First-principles data

Crystal, Symmetry, Method, Result
Na3PaS4, Cmmm, DFT-r2SCAN, E above hull 29 meV per atom; cohesive energy 4.35 eV atom⁻¹; density 3.88 g/cm3; heat of formation with spin-orbit effects included -1.679 eV atom⁻¹
Nb3Ga2N, P4132, DFT-r2SCAN, shortest Nb–N bond length 2.19 Å; shortest Ga–Ga distance 2.60 Å
Br5MnNaPb, C2/c, r2SCAN+U+rVV10, principal EFG component V_zz at the Na site 0.84 ×10²¹ V/m²; asymmetry parameter of the electric field gradient at Na 0.60; Na quadrupolar coupling constant C_Q (absolute value) 2.10 MHz; Na NQR frequency ν_NQR (highest line) 1.11 MHz; principal EFG component V_zz at the Pb site -12.4 ×10²¹ V/m²; asymmetry parameter of the electric field gradient at Pb 0.84
Sr5Ge3, I4/mcm, DFT-r2SCAN, formation enthalpy -0.66 eV atom⁻¹
C4H2O4N2, P21/c, r2SCAN+rVV10, stiffness coefficient c44 17.2 GPa; stiffness coefficient c55 10.5 GPa; stiffness coefficient c66 37.8 GPa; stiffness coefficient c15 4.4 GPa; stiffness coefficient c25 -4.9 GPa; stiffness coefficient c35 -0.2 GPa
Ca3GaIn2Mg3, P-62m, DFT-r2SCAN, number of electrons in occupied 4p states per Ga atom 3.8; band center ε_4p − E_F of occupied Ga states -1.63 eV
C8H18S2Te, C2/c, r2SCAN+rVV10, effective electron mass in the c direction 0.69 m_0; electron effective mass perpendicular to the bc plane 13 m_0; electron m* (∥ b) 22 m_0
Br3Gd5O10Se2, C2/m, DFT-HSE06, theoretical E_gap 5.01 eV
Ge3SrTi, P63/mmc, DFT-r2SCAN, Ti quadrupolar coupling constant C_Q (absolute value) 10.7 MHz; Ti NQR frequency ν_NQR (highest line) 2.30 MHz; principal EFG component V_zz at the Ge site -3.68 ×10²¹ V/m²; asymmetry parameter of the electric field gradient at Ge 0.75; Ge quadrupolar coupling constant C_Q (absolute value) 17.4 MHz; Ge NQR frequency ν_NQR (highest line) 2.77 MHz
NbSbTa2, Ama2, DFT-r2SCAN, shortest Ta–Nb bond length 2.63 Å; shortest Ta–Ta distance 2.64 Å; shortest Nb–Sb bond length 2.94 Å
Au2Si4Y3Zn2, Immm, DFT-r2SCAN, number of electrons in occupied 3p states per Si atom 3.4; band center ε_3p − E_F of occupied Si states -3.57 eV
C17H14O3, Cmc21, r2SCAN+rVV10, energy separation between the two highest valence bands 0.00 eV